Computed values

r2SCAN predicts that O interstitial close to the Si(111)/SiO$_{2}$ interface (0.5 Å into the Si from interface 2, bonded to 2 Si at charge 0) (remark: one site in one model; shallow levels aren't counted) has a stable charge across the gap of Si of 0.00 e.
HISS predicts that H interstitial close to the Si(001)/HfO$_{2}$ interface (0.7 Å into the amorphous HfO2 from interface 1, the upper (001) face of Si against HfO2, bonded to 1 O at charge +1, bonded to 1 Hf + 1 Si at charge -1) (remark: one site in one model; shallow levels aren't counted; its depth differs with its charge) has a stable charge across the gap of Si of 1 e.
r2SCAN gives a near-interface Si vacancy in Si$_{4}$O$_{5}$N$_{2}$/Si(001) (0.6 Å into the Si from interface 2, at a site bonded to 2 O + 2 Si) (remark: one site in one model; shallow levels aren't counted; includes a wider rearrangement of the stack) a stable charge across the gap of Si of 0.00 e.
r2SCAN gives V_O near the interfaces of a Hf$_{0.5}$Zr$_{0.5}$O$_{2}$/SiO$_{2}$ bilayer on Si(001) (3.6 Å into the amorphous Hf0.5Zr0.5O2 from interface 2, the first interface of SiO2 with Hf0.5Zr0.5O2, at a site bonded to 1 Hf + 3 Zr) (remark: one site in one model; shallow levels aren't counted; the defect moves or rebonds away from this site; a lower structure may be missing) a stable charge across the gap of Si of 2 e.
HSE06 gives H interstitial close to the Si(111)/Si$_{3}$N$_{4}$ interface (2.4 Å into the Si from interface 2, bonded to 1 Si at charge +1, bonded to 1 Si at charge -1) (remark: one site in one model; shallow levels aren't counted) a stable charge across the gap of Si of 1 e.
r2SCAN predicts that an O vacancy near the interface of HfO2/SiO2 on Si(001) (model 2) (4.6 Å into the amorphous HfO2 from interface 3, the second interface of SiO2 with HfO2, at a site bonded to 3 Hf) (remark: one site in one model; shallow levels aren't counted; a lower structure may be missing) has a stable charge across the gap of Si of 2 e.
TASK predicts that interstitial O near the interface of ZrO2/SiO2 on Si(001) (0.2 Å into the amorphous SiO2 from interface 3, the second interface of SiO2 with ZrO2, bonded to 1 O + 2 Zr at charge 0, bonded to 2 Zr at charge -2) (remark: one site in one model; shallow levels aren't counted; the defect moves or rebonds away from this site; its depth differs with its charge) has a stable charge across the gap of Si of -2 e.
TASK gives an S-substituted two-Si-backed N dangling bond in the interface region of Si$_{2}$N$_{2}$O on Si(001) (0.4 Å into the amorphous Si2N2O from interface 1) (remark: one site in one model; shallow levels aren't counted) a stable charge across the gap of Si of 0.00 e.